DFT results

3-hexyne adsorbed on bare TiN(100), undissociated, 0.86 molecules/nm² by vdW-DF2 (remark: a bond of the surface opens) -> closest bonding distance of adsorbate C to surface Ti 2.08 angstrom
CHC adsorbed on the Si/Ti termination of Ti5Si3(0001) by rev-vdW-DF2 (remark: the program warned about an electronic state) -> shortest interfacial C–Ti bond, adsorbate C to surface Ti 1.96 angstrom, shortest interfacial C–Si bond, adsorbate C to surface Si 1.97 angstrom, r(C–C) within the adsorbate 1.41 angstrom, C-H bond length of the adsorbed species 1.10 angstrom
CH2N on Si-terminated TiSi(210) (b < c < a setting) by rev-vdW-DF2 -> shortest interfacial C–Ti bond, adsorbate C to surface Ti 2.22 angstrom, shortest interfacial N–Si bond, adsorbate N to surface Si 1.80 angstrom, shortest interfacial N–Ti bond, adsorbate N to surface Ti 2.05 angstrom, max. C-H bond length (adsorbate) 1.10 angstrom, C-N bond length of the adsorbed species 1.39 angstrom
Mo(CO)6 adsorbed on bare C54-TiSi2(001), coverage 0.64 per nm², intact by rev-vdW-DF2 (remark: may include a relaxation of the slab itself; the thin slab distorts; the surface is metastable, as it has a lower form; at best metastable, as a reacted form is lower in r2SCAN+rVV10) -> closest bonding distance of adsorbate C to surface Ti 2.13 angstrom